Computed values

Ca2Ir2Ga3Sn (space group Cm) / DFT-r2SCAN / real part ε_1 of the complex permittivity for 633 nm light: -5.3 / imaginary part of the dielectric function at 633 nm: 13
SrPd2SnSb (space group P4/nmm) / DFT-r2SCAN / real part ε_1 of the complex permittivity for 633 nm light: -8.9 / imaginary part of the dielectric function at 633 nm: 9.0
SrCaGa4 (space group Imm2) / DFT-r2SCAN / real part ε_1 of the complex permittivity for 633 nm light: 9.5 / imaginary part of the dielectric function at 633 nm: 26
Mg6Pd2Au (space group P-3m1) / DFT-r2SCAN / real part ε_1 of the complex permittivity for 633 nm light: -16 / imaginary part of the dielectric function at 633 nm: 13
Cu2ZnMnS4 (space group I-42m) / DFT-r2SCAN / real part ε_1 of the complex permittivity for 633 nm light: 2.2 / imaginary part of the dielectric function at 633 nm: 0.58
ScMg2Zn6 (space group P6/mmm) / DFT-r2SCAN / real part ε_1 of the complex permittivity for 633 nm light: -20 / imaginary part of the dielectric function at 633 nm: 20
Sc6MgIr5 (space group Immm) / DFT-r2SCAN / real part ε_1 of the complex permittivity for 633 nm light: -5.6 / imaginary part of the dielectric function at 633 nm: 11
LuPtP (space group P-6m2) / DFT-r2SCAN / real part ε_1 of the complex permittivity for 633 nm light: 3.4 / imaginary part of the dielectric function at 633 nm: 15
BaCaPtSi3 (space group Fmmm) / DFT-r2SCAN / real part ε_1 of the complex permittivity for 633 nm light: 2.5 / imaginary part of the dielectric function at 633 nm: 9.3
Au2AlSn (space group R-3m) / DFT-r2SCAN / real part ε_1 of the complex permittivity for 633 nm light: -25 / imaginary part of the dielectric function at 633 nm: 28
La2Ru2Zn (space group C2/c) / DFT-r2SCAN / real part ε_1 of the complex permittivity for 633 nm light: 4.6 / imaginary part of the dielectric function at 633 nm: 24
YPt3Cu2 (space group P6/mmm) / DFT-r2SCAN / real part ε_1 of the complex permittivity for 633 nm light: -5.0 / imaginary part of the dielectric function at 633 nm: 26
CaAg8 (space group I4/mmm) / DFT-r2SCAN / real part ε_1 of the complex permittivity for 633 nm light: -16 / imaginary part of the dielectric function at 633 nm: 6.1
MgRh (space group C2/m) / DFT-r2SCAN / real part ε_1 of the complex permittivity for 633 nm light: -3.7 / imaginary part of the dielectric function at 633 nm: 27
VAl14 (space group P42/mnm) / DFT-r2SCAN / real part ε_1 of the complex permittivity for 633 nm light: -30 / imaginary part of the dielectric function at 633 nm: 50
RhPdPtSb (space group P4/nmm) / DFT-r2SCAN / real part ε_1 of the complex permittivity for 633 nm light: -4.3 / imaginary part of the dielectric function at 633 nm: 19
Mg3Ga2Sn2 (space group C2/m) / DFT-r2SCAN / real part ε_1 of the complex permittivity for 633 nm light: 13 / imaginary part of the dielectric function at 633 nm: 24
Au4SnBi2Sb (space group I4/mmm) / r2SCAN+rVV10 / real part ε_1 of the complex permittivity for 633 nm light: -27 / imaginary part of the dielectric function at 633 nm: 22
Au2InAlSe4 (space group I-4) / r2SCAN+rVV10 / real part ε_1 of the complex permittivity for 633 nm light: 12 / imaginary part of the dielectric function at 633 nm: 7.2
Ra3Al2Ge2 (space group Immm) / DFT-r2SCAN / real part ε_1 of the complex permittivity for 633 nm light: 7.6 / imaginary part of the dielectric function at 633 nm: 16
CuPdSe4 (space group P2/c) / DFT-r2SCAN / real part ε_1 of the complex permittivity for 633 nm light: 6.1 / imaginary part of the dielectric function at 633 nm: 18
CoNiPd2 (space group P4/mmm) / DFT-r2SCAN / real part ε_1 of the complex permittivity for 633 nm light: -17 / imaginary part of the dielectric function at 633 nm: 23
Ti3IrAl2C (space group Fd-3m) / DFT-r2SCAN / real part ε_1 of the complex permittivity for 633 nm light: 2.4 / imaginary part of the dielectric function at 633 nm: 18
ZrTiN2 (space group P4/mmm) / DFT-r2SCAN / real part ε_1 of the complex permittivity for 633 nm light: -9.5 / imaginary part of the dielectric function at 633 nm: 2.0